Task: estimate the MS-PBEl result for rhombohedral potassium calcium iodide (space group R$\bar{3}$, rhombohedral).
Answer: formation energy -1.7 eV/atom

Q: What does PBEsol give for tetragonal ZnCu$_{2}$SiO$_{4}$ (space group I$\bar{4}$, tetragonal)?
A: The formation energy is -1.4 eV/atom.

Q: What does r2SCAN give for InAl3As2P2 (space group P3m1)?
A: The formation energy is -0.6 eV/atom.

Q: What does RPA@r2SCAN give for Mg3CdO4 (space group Pmmm)?
A: The formation energy is -2.5 eV/atom.